Q: What does MACE-MPA-0 (machine-learned potential) give for MgNi5 (P-62m) (remark: without LO-TO splitting)?
A: The top optical phonon is 303 cm-1.

Q: What does GGA-PBEsol give for Ta6W5Co (Immm) (remark: without LO-TO splitting)?
A: The top optical phonon is 207 cm-1.

Task: estimate the SevenNet-l3i5 (machine-learned potential) result for Hf4Ru3Zn (P4/mmm) (remark: without LO-TO splitting).
Answer: top optical phonon 180 cm-1

Task: estimate the MACE-MPA-0+D3(BJ) (machine-learned potential) result for Hg2Zn5O7 (I-4m2) (remark: without LO-TO splitting).
Answer: top optical phonon 507 cm-1